Simulation summary

We ran r2SCAN on SrCa3Si2 (Pmc21, orthorhombic) (600 K) and found that its frequency at which the normalised accumulated lattice thermal conductivity for 100 nm crystallites reaches 50% is 54 cm⁻¹ and its frequency at which the normalised accumulated lattice thermal conductivity for 100 nm crystallites reaches 90% is 185 cm⁻¹.
We ran r2SCAN on Na2Cu2TeO6 (C2/m) (at 300 K) and found that its frequency at which the normalised accumulated lattice thermal conductivity for 100 nm crystallites reaches 50% is 86 cm⁻¹ and its frequency at which the normalised accumulated lattice thermal conductivity for 100 nm crystallites reaches 90% is 240 cm⁻¹.
When o'-phosphoric anhydride (Pnma, orthorhombic) (600 K) is calculated with r2SCAN+rVV10, the frequency at which the normalised accumulated lattice thermal conductivity for 100 nm crystallites reaches 50% is 129 cm⁻¹ and the frequency at which the normalised accumulated lattice thermal conductivity for 100 nm crystallites reaches 90% is 505 cm⁻¹.
When matlockite-type neodymium oxide chloride (600 K) is calculated with r2SCAN, the frequency at which the normalised accumulated lattice thermal conductivity for 100 nm crystallites reaches 50% is 97 cm⁻¹ and the frequency at which the normalised accumulated lattice thermal conductivity for 100 nm crystallites reaches 90% is 418 cm⁻¹.